Calculated properties

compound	case	theory	ΔE_mix vs. isostructural 2D Mo2S3Se and 2D Mo2S3Te [meV/atom]
Mo4S6TeSe	isolated sheet	MACE-MPA-0 (machine-learned potential)	0.371